formula	symmetry	method	total (electronic + ionic) dielectric constant
rubidium perrhenate	I41/amd	r2SCAN	4.0
HgTe2O5	P21	r²SCAN+rVV10	38.3